When gaseous InMe(OAc) (name: (acetato)(methyl)indium) is calculated with binary-encounter-Bethe (BEB) theory on Hartree-Fock orbitals with an ωB97M-V threshold (remark: not checked against measurements), the peak electron-impact total ionization cross section (TICS) is 13.6 Å² and the peak position of the electron-impact ionization cross section is 84 eV.
When a Ga atom (bonded to 5 O; to 4 O without the defect; 2.57 Å from the defect) at interstitial H (charge -1; as a hydroxyl; nearest metals Zn at 2.4 Å, Ga at 2.6 Å, Ga at 2.7 Å, Zn at 3.0 Å and Ga at 3.0 Å) in amorphous oxide with a metal composition of In:Ga:Zn = 1:1:2 is calculated with r²SCAN (remark: not checked against measurements; a learned potential made the glass; metals trap two of the electrons, and in HSE06 such forms are almost never as stable as charge +1; without the cell's charged background, about 0.2 eV higher per unit of positive charge; with the core hole its sign may differ), the Ga 1s XPS binding energy shift (initial-state approximation) referenced to the mean of all Ga sites in the defect-free film is -0.17 eV and the initial-state Ga 1s core-level shift (CLS) from the same atom's binding energy in the pristine structure is -0.20 eV.
We ran r²SCAN on tantalum vacancy in amorphous Ir₄₅Ta₅₅ (arithmetic mean over sites) (remark: not checked against measurements; a learned potential made the glass; only 2 sites gave a value; sites were chosen for an easy hop of the host's atom) and found that its vacancy-mediated migration barrier of an adjacent Ta atom into the empty site is 0.55 eV.
We ran HSE06 on r2SCAN geometries on an O atom (bonded to 1 In, 1 Ga and 1 Zn; 2.81 Å from the defect) at interstitial H (charge -1; as a hydroxyl; nearest metals Zn at 2.5 Å, Zn at 2.5 Å, Ga at 2.7 Å, In at 2.9 Å and Ga at 3.0 Å) in amorphous InGaZnO₄ (a-InGaZnO₄) (remark: such values missed their lab check; a learned potential made the glass; it may ionize in a larger cell; metals trap two of the electrons, and in HSE06 such forms are almost never as stable as charge +1) and found that its ¹⁷O quadrupolar coupling constant C_Q is 4.89 MHz.